First-principles data

We ran r2SCAN on Hf$_3$Se$_2$ (space group I4/mmm, No. 139) and found that its compression modulus is 53 GPa.
When Y$_2$Pd$_5$Ga$_5$ (space group Pmmm, No. 47) is calculated with r2SCAN, the compression modulus is 125 GPa.
We ran r2SCAN on LaAsO$_3$ (space group P2$_1$/m, No. 11) and found that its compression modulus is 107 GPa.
When AgCd$_2$AlTe$_4$ (space group I$\bar{4}$2m, No. 121) is calculated with r2SCAN, the compression modulus is 43 GPa.